* cubic boron monoarsenide, complex formed by substitutional C on the As site and substitutional C on the As site: DFT-HSE06 metastable ε(0/−) − E<sub>v</sub> 0.45 eV, metastable E<sub>c</sub> − ε(0/−) 1.37 eV, metastable ε(−/2−) − E<sub>v</sub> 0.30 eV, metastable E<sub>c</sub> − ε(−/2−) 1.53 eV
* α-quartz SiO2 (P3221), interstitial F next to interstitial F: DFT-HSE06 (remark: the host may rearrange around F_i–F_i(0)) metastable ε(0/−) − E<sub>v</sub> 3.66 eV, metastable E<sub>c</sub> − ε(0/−) 4.12 eV
* corundum (aluminum(III) oxide), complex formed by substitutional Ca on the Al site and H in an interstitial position: DFT-r2SCAN metastable ε(0/−) − E<sub>v</sub> 5.90 eV, metastable ε(−/2−) − E<sub>v</sub> 4.31 eV
* bixbyite In2O3 (Ia-3), C on O's site: DFT-r2SCAN (remark: C_O(+6) may not be converged) metastable ε(6+/5+) − E<sub>v</sub> 0.59 eV
* beta-Ga2O3 (C2/m), Sn on Ga's site next to a vacancy of Ga: DFT-r2SCAN (remark: Sn_Ga–v_Ga(+2) can rearrange into a lower defect; the host may rearrange around Sn_Ga–v_Ga(+2); Sn_Ga–v_Ga can rearrange into a lower defect) metastable ε(2+/+) − E<sub>v</sub> 0.61 eV
* gallium mononitride, complex formed by substitutional S on the N site and H in an interstitial position: DFT-HSE06 metastable ε(2+/+) − E<sub>v</sub> 2.96 eV, metastable E<sub>c</sub> − ε(2+/+) 0.24 eV, metastable ε(+/0) − E<sub>v</sub> 1.40 eV, metastable E<sub>c</sub> − ε(+/0) 1.80 eV
* MgO (Fm-3m), Ga on Mg's site next to Li on Mg's site: DFT-r2SCAN metastable ε(0/−) − E<sub>v</sub> 5.47 eV, metastable ε(−/2−) − E<sub>v</sub> 5.19 eV
* monoclinic HfO2 (P21/c), Sn on Hf's site next to a vacancy of O: DFT-HSE06 metastable ε(2+/+) − E<sub>v</sub> 3.30 eV, metastable E<sub>c</sub> − ε(2+/+) 2.39 eV, metastable ε(+/0) − E<sub>v</sub> 2.74 eV, metastable E<sub>c</sub> − ε(+/0) 2.95 eV
* alpha-quartz GeO2 (P3121), P on Ge's site: DFT-HSE06 (remark: the host may rearrange around P_Ge(-1)) metastable ε(0/−) − E<sub>v</sub> 4.22 eV, metastable E<sub>c</sub> − ε(0/−) 1.24 eV
* hexagonal lanthanum sesquioxide (P-3m1), complex formed by substitutional Zr on the La site and a La-site vacancy: DFT-HSE06 metastable ε(−/2−) − E<sub>v</sub> 1.05 eV, metastable E<sub>c</sub> − ε(−/2−) 4.26 eV
* m-zirconium(IV) oxide, complex formed by substitutional Al on the Zr site and substitutional N on the O site: DFT-HSE06 metastable ε(2+/+) − E<sub>v</sub> 2.71 eV, metastable E<sub>c</sub> − ε(2+/+) 2.50 eV, metastable ε(−/2−) − E<sub>v</sub> 2.25 eV, metastable E<sub>c</sub> − ε(−/2−) 2.96 eV
* zirconium(IV) silicate (I4<sub>1</sub>/amd), substitutional N on the O site: DFT-HSE06 (remark: the host may rearrange around N_O(+4)) metastable ε(4+/3+) − E<sub>v</sub> 1.41 eV, metastable E<sub>c</sub> − ε(4+/3+) 5.04 eV